DFT results

crystal	space group	theory	result
VScLa2O6	P2_1/c	r2SCAN+U	elastic constant C46 -0.2 GPa
Ca4NiZn	C2/c	r²SCAN	V_zz(Ni) -0.90 ×10²¹ V/m²; EFG asymmetry (Ni) 0.85; Ni quadrupolar coupling constant C_Q (absolute value) 3.52 MHz; highest ν_NQR(Ni) 1.96 MHz; V_zz(Zn) -1.04 ×10²¹ V/m²; EFG asymmetry (Zn) 0.75
CuAgOTe	P4/nmm	r²SCAN	V_zz(Ag) -2.90 ×10²¹ V/m²; EFG asymmetry (Ag) 0.11; V_zz(Cu) -7.78 ×10²¹ V/m²; EFG asymmetry (Cu) 0.07; Cu quadrupolar coupling constant C_Q (absolute value) 41.4 MHz; highest ν_NQR(Cu) 20.7 MHz
MnAc2BaS5	I4/mcm	r2SCAN+rVV10	V_zz(Ba) -3.10 ×10²¹ V/m²; EFG asymmetry (Ba) 0.00; Ba quadrupolar coupling constant C_Q (absolute value) 17.7 MHz; highest ν_NQR(Ba) 8.85 MHz; V_zz(Mn) -3.01 ×10²¹ V/m²; EFG asymmetry (Mn) 0.00
In2ZnCa4	R-3m	r²SCAN	unscreened Drude plasma frequency ħω_p 2.61 eV; minimum unscreened plasma energy over polarizations 2.42 eV; energy of the lowest-lying plasmon 10.22 eV; plasmonic FOM (−Re ε/Im ε) at 633 nm 0.07; solar absorptivity of the opaque material 43 %; visible light transmittance of a 10 nm film 34 %
PuCe3O4Cl4	P4mm	r2SCAN+U	m_e* in the ab plane 3.5 m0
sodium manganese silicate	Pc	r2SCAN+U	maximum spin moment within an atomic sphere 4.04 μ_B; total energy of the lowest non-AM ordering minus that of the lowest AM ordering -1.0 meV per magnetic atom
Cs2Cd3Cl8	C2/m	r2SCAN with spin–orbit coupling	SOC-induced valence-band spin splitting 0.00 meV; valence-band spin-splitting constant 0.00 eV Å; conduction-electron spin splitting 0.00 meV; spin-splitting parameter α of the conduction band 0.00 eV Å
La5Sn3Cl	P63/mcm	r²SCAN	spectral position of the reflectivity minimum 630 nm; R_min at the reflectivity dip 43 %
NaErPO4F	C2/m	r²SCAN	number of electrons in occupied 5d states per Er atom 1.1; erbium 5d band centre (filled states only, valence band top at zero) -3.46 eV; number of electrons in occupied 3p states per P atom 1.1; phosphorus 3p band centre (filled states only, valence band top at zero) -4.76 eV; number of electrons in occupied 2p states per O atom 5.0; oxygen 2p band centre (filled states only, valence band top at zero) -2.37 eV
La3Rh2Pd2Ge4	Immm	r²SCAN	spectral extent of optical hyperbolicity 0.00 eV; average interband dielectric loss factor ε″ over the 800–2500 nm band 35
Ir3MgCa2Ge4	P-4m2	r²SCAN	N(E_F) with SOC 0.51 per eV per atom
IrCoTi2Li2Si2	P-4m2	r²SCAN	formation energy per atom -0.74 eV/atom
Al4Sr7Si9	Fmm2	r²SCAN	Sr 4d contribution to N(E_F) in states per eV per Sr atom 0.44; Al 3p contribution to N(E_F) in states per eV per Al atom 0.18; Si 3p contribution to N(E_F) in states per eV per Si atom 0.20
Cm2Br5	P2_1/m	r2SCAN+rVV10	cell volume per atom 30.0 Å³/atom
LaAgSnTe3	P21/m	HSE	theoretical E_g^dir 1.33 eV; theoretical energy gap including spin-orbit interaction 1.10 eV; theoretical E_g^dir (with SOC) 1.27 eV
C2H6N8O3Pb	P2_1/c	HSE	theoretical E_g^dir 5.32 eV; theoretical energy gap including spin-orbit interaction 5.10 eV; theoretical E_g^dir (with SOC) 5.14 eV
Rb2HPO3	Pnma	r²SCAN	number of electrons in occupied 4p states per Rb atom 6.0; rubidium 4p band centre (filled states only, valence band top at zero) -9.03 eV; number of electrons in occupied 1s states per H atom 1.2; hydrogen 1s band centre (filled states only, valence band top at zero) -3.77 eV; number of electrons in occupied 3p states per P atom 1.5; phosphorus 3p band centre (filled states only, valence band top at zero) -4.86 eV
CoLaN3	Cmmm	r²SCAN	distance between nearest nitrogen atoms 1.22 Å; d_NN(Co–N) 1.83 Å; d_NN(La–N) 2.55 Å
Sn4AlNi3La2	P-4m2	r²SCAN	real part of the relative permittivity at 633 nm 2.4; optical dielectric constant (imaginary part, 633 nm) 16
CuPdLa2Si2	P-6m2	r²SCAN	elastic constant C11 157 GPa; elastic constant C12 77.0 GPa; elastic constant C13 54.8 GPa; elastic constant C33 137 GPa; elastic constant C44 40.8 GPa
GaFe12Si3	R-3m	r²SCAN	saturation magnetisation μ_0M_s 1.75 T; spin polarization ratio at the Fermi level -45 %
Y4RhTe2Se	P2/m	r2SCAN+rVV10	cell volume per atom 26.6 Å³/atom
Y2Pt4Al5	Fmmm	r²SCAN	elastic constant C11 233 GPa; elastic constant C12 82.6 GPa; elastic constant C13 96.1 GPa; elastic constant C22 195 GPa; elastic constant C23 104 GPa; elastic constant C33 236 GPa